InGaZnO₄ quenched into the amorphous state at 270 K ps⁻¹, O atom (bonded to 1 In and 2 Ga; 2.94 Å from the defect) at an O vacancy holding one H (charge +1; as H on metal; the missing O was bonded to 1 Ga and 3 Zn; nearest metals Ga at 1.8 Å, Zn at 2.1 Å, Zn at 2.3 Å, Zn at 2.8 Å and Zn at 2.9 Å)
functional: LAK on r2SCAN geometries
remark: such values missed their lab check; a learned potential made the glass
¹⁷O C_Q: 4.87 MHz